Within MACE-MPA-0 (machine-learned potential), a MnKSb(100) slab (space group P4/nmm, #129) (6.8 Å film) (remark: not the ground state) is found to have a surface formation energy of 0.38 J/m².